DFT results

| Crystal | Space group | System | Functional | Energy relative to the unstrained cell [meV/atom] | Mean in-plane stress, positive in tension [GPa] |
|---|---|---|---|---|---|
| tetragonal CeCu2Ge2 | I4/mmm, tetragonal | +2.25% biaxial strain in the (001) plane, other dimensions held | PET-OMat-S (machine-learned potential) | 10.37 | 3.918 |
| KPtS6I | P312 | -1.5% biaxial strain in the (10-10) plane | MACE-MPA-0 (machine-learned potential) | 1.154 | -0.407 |